HISS run on Ni3Sn2Sb (space group Cmcm), (100) surface, 17.7 Å thin film (remark: doubtful: it includes the strain energy of another functional's geometry) finished: γ_surf = 1.44 J m⁻²
r2SCAN+D3(BJ) run on ordered Sb2S1.5Se1.5 (space group Pmc21), two-dimensional structure, thickness 1 layer finished: hole effective mass (harmonic mean over directions) = 0.331 mₑ
GGA-PBEsol run on Ca3PtGa3Sn2 (space group P-62m) finished: E_form = -0.67 eV/atom
r2SCAN+SOC run on Cu3Au-type NbIr3, Re replacing Nb (Re_Nb), 1 in every 8 substituted finished: electronic density of states near the Fermi level (within about 0.4 eV) = 0.442 states/eV per atom
DFT-LDA run on Pt3TeS2Se3 (space group P3m1) (remark: doubtful) finished: electronic density of states near the Fermi level (within about 0.4 eV) = 0.285 states/eV per atom
vdW-DF-cx run on FePtNi (space group C2), (001) surface, 10.6 Å film finished: electronic density of states near the Fermi level (within about 0.2 eV) = 0.958 states/eV per atom, spin polarization near the Fermi level = -54.61 %, largest atomic spin magnetic moment = 3.122 μ_B
GGA-PBEsol run on Nb2V3Al (space group P63/mmc), Ti replacing Nb (Ti_Nb), 1 in every 12 substituted finished: electronic density of states near the Fermi level (within about 0.4 eV) = 1.083 states/eV per atom
GW (G0W0 from PBEsol) run on Ge5Si7 (space group P-4m2), Sn replacing Si (Sn_Si) (site 1 of 4), 1 in every 28 substituted finished: computed largest eigenvalue gap in the neighborhood of the Fermi level = 0.635 eV, computed HOMO-LUMO energy gap ΔE_HL = 0.635 eV
HISS run on CsCaI3 (space group R-3c), (10-10) surface, 10.0 Å thin film finished: electron affinity = 1.94 eV
rVV10 run on W2VSnS8 (space group Imm2), neutral S vacancy (site 4 of 4), 24-atom cell finished: electronic density of states near the Fermi level (within about 0.4 eV) = 0.179 states/eV per atom, spin polarization near the Fermi level = 43.05 %, cell spin magnetic moment = 1.66 μ_B, largest atomic spin magnetic moment = 0.886 μ_B
r2SCAN meta-GGA run on MgFe6Ge4 (space group R-3m), (10-11) surface, 12.6 Å film finished: magnetization M = 1.39 μ_B/atom
rev-vdW-DF2 run on ScAs3S6 (space group P21/m) finished: computed largest eigenvalue gap in the neighborhood of the Fermi level = 0.533 eV, computed HOMO-LUMO energy gap ΔE_HL = 0.533 eV
GAM run on Pd2Au3In (space group Fddd), neutral native Au interstitial (Au_i), pure-element reservoirs, 36-atom supercell (remark: doubtful: it includes the strain energy of another functional's geometry) finished: formation energy E_f = 6.28 eV
HSE06 hybrid DFT run on AuInBi (space group P63mc) finished: electronic density of states near the Fermi level (within about 0.2 eV) = 0.418 states/eV per atom
PET-OMAD-S (machine-learned potential) run on Ag3CuAl2 (space group P4mm) (remark: without LO-TO splitting) finished: highest-frequency Γ mode without LO–TO splitting = 259 cm^-1
r2SCAN meta-GGA run on Ag3Cu (space group P4/nmm), (100) surface, 7.1 Å film finished: average nearest-neighbor distance = 2.682 Å, film thickness measured between the outermost atomic centers = 5.755 Å, min. internuclear distance = 2.409 Å
GGA-PBEsol run on ScVFe4 (space group F-43m), neutral interstitial C (C_i), 24-site supercell (remark: doubtful) finished: electronic density of states near the Fermi level (within about 0.4 eV) = 1.111 states/eV per atom, spin polarization near the Fermi level = -11.72 %, cell spin magnetic moment = 17.62 μ_B, largest atomic spin magnetic moment = 1.692 μ_B
HSE06 hybrid DFT run on Hf2Pd9Sn (space group P4/mmm), Au replacing Pd (Au_Pd) (site 1 of 4), 1 in every 18 substituted (remark: doubtful: it includes the strain energy of another functional's geometry) finished: substitution energy E_sub = 1.01 eV
PET-OMat-S (machine-learned potential) run on RuPd8 (space group I4/mmm) finished: compression modulus = 150 GPa
r2SCAN meta-GGA run on Ta5Mo (space group Cmmm) finished: average volume per atom = 17.6 Å³/atom
MACE-MPA-0 (machine-learned potential) run on half-Heusler ZrNiGe (space group F-43m) finished: E_form = -0.74 eV/atom
MS0 run on Ta4WC5 (space group I4/mmm), (001) surface, 11.0 Å film (remark: doubtful) finished: work function = 3.38 eV
r2SCAN meta-GGA run on L12 Ni3In, Sc replacing Ni (Sc_Ni), 1 in every 24 substituted finished: a = 3.728 Å, doped-site bond distance d_avg, averaged over the 12 nearest neighbours = 2.702 Å, lattice volume change on a per-atom basis = 2.359 %
GGA-PBEsol run on ZrAuGa (space group F-43m) finished: polycrystalline shear modulus in the Voigt-Reuss-Hill approximation = 52.55 GPa, isotropic Young's modulus in the Voigt–Reuss–Hill (VRH) scheme = 139.0 GPa, single-crystal elastic constant C11 = 180.7 GPa, single-crystal elastic constant C12 = 105.4 GPa, single-crystal elastic constant C44 = 65.71 GPa, ν (Hill average) = 0.323
r2SCAN+rVV10 run on InCoF6 (space group R-3), neutral In interstitial, 32-atom cell (remark: doubtful: the cells may differ in a second way, such as a distortion that only some of them made, so their differences needn't come from the stated change) finished: electronic density of states near the Fermi level (within about 0.4 eV) = 0.181 states/eV per atom
r2SCAN meta-GGA run on BaCu2Sb2Se6 (space group P-1), (010) surface, 20.4 Å thin film finished: γ_surf = 0.08 J m⁻²
DFT-LDA run on GeSb2Te4 (space group Pbam), sheet, 1 layer finished: E_vac − E_VBM = 4.43 eV
N12-SX run on Sr2HfTe4 (space group Pbam), (010) surface, 6.6 Å film finished: electron affinity = 3.29 eV
r2SCAN meta-GGA run on HfPdGe (space group Pnma) finished: average volume per atom = 16.8 Å³/atom
SCAN+rVV10 run on Zr2IrPtSi2 (space group Pmn21), (100) surface, 3.9 Å film (remark: doubtful: it includes the strain energy of another functional's geometry) finished: γ_surf = 2.54 J m⁻²
HSE06 hybrid DFT run on Sc3FeGa3Sn2 (space group P-62m), (10-10) surface, 12.0 Å thin film (remark: doubtful: it includes the strain energy of another functional's geometry) finished: γ_surf = 1.06 J m⁻²
HSE06 hybrid DFT run on Au4Al3 (space group I4/mmm), neutral interstitial H (H_i), pure-element reservoirs, 35-atom supercell (remark: doubtful: it includes the strain energy of another functional's geometry) finished: formation energy E_f = 1.17 eV